Calculated properties

## Ca3Y3As2PS3 in Cm
HISS results
theoretical electronic band gap: 1.38 eV

## scandium bismuth oxide (ScBiO$_3$) in P2$_1$/c, (0 0 1) surface, t$_{film}$ = 11.3 Å
HISS results
theoretical electronic band gap: 4.65 eV

## Ru-Pt-Ni-Al compound RuPtNi$_2$Al$_4$ in P4mm, (1 1 0) surface, t$_{film}$ = 10.6 Å
DFT-HSE06 results
theoretical electronic band gap: 0.00 eV

## calcium gold antimonide (CaAuSb), (10-10)-oriented film, ~8 Å thick, outermost Au replaced by In
DFT-r2SCAN results
theoretical electronic band gap: 0.00 eV

## Ta-Rh compound TaRh$_2$, (001)-oriented film, ~12 Å thick, outermost Rh replaced by Co
DFT-r2SCAN results
theoretical electronic band gap: 0.00 eV

## MgSc5N6 in C2/m
HISS results
theoretical electronic band gap: 0.00 eV

## Bi$_2$TeSe$_3$Cl$_8$ in P1
HSE06+D3 results
theoretical electronic band gap: 1.90 eV

## BiSO$_3$F in P2$_1$/m, (0 1 0) surface, t$_{film}$ = 10.6 Å
HSE12+SOC results
theoretical electronic band gap: 3.49 eV

## Ba2CuAg3O4 in C2/m
PBEsol+D3(BJ) results
theoretical electronic band gap: 1.63 eV

## titanium dioxide (TiO$_2$), (001)-oriented film, ~7 Å thick, outermost Ti replaced by Ta
DFT-r2SCAN results
theoretical electronic band gap: 0.27 eV

## SnPtGe in F-43m, (110) surface, 6.6 Å film
DFT-HSE06 results
theoretical electronic band gap: 0.00 eV

## Rb4OBr2 in I4/mmm, (100) surface, 8.1 Å film
HSE03 results
theoretical electronic band gap: 1.24 eV